| Crystal | Space group | System | Functional | Remark | b(⁹¹Zr) (axial hf coupling, A∥ = a + 2b) [MHz] |
|---|---|---|---|---|---|
| monoclinic zirconia | - | pair made of a native O interstitial and Ta on the Zr site, charge 0, spin 1/2, about C1 symmetry, nucleus: Zr with 8 O at 2.08 to 2.36 Å, 2.11 Å from the atom with the most spin | PBEsol on HSE06 geometries | this charge is never the stable one; the isotropic part lacks core polarization | 0.32 |
| HfZrO4 (HZO) | Pc | pair made of N on the O site and Al on the Hf site, polar orthorhombic phase, Hf and Zr in alternate (001) planes, charge +3, spin 1/2, on the O site with 2 Hf and 1 Zr at a mean 2.11 Å, about C1 symmetry, nucleus: Zr with 7 O at 2.09 to 2.28 Å, 3.19 Å from the atom with the most spin | r2SCAN on HSE06 geometries | the isotropic part lacks core polarization; in a test radical the isotropic part was over 25% off the all-electron value | -1.59 |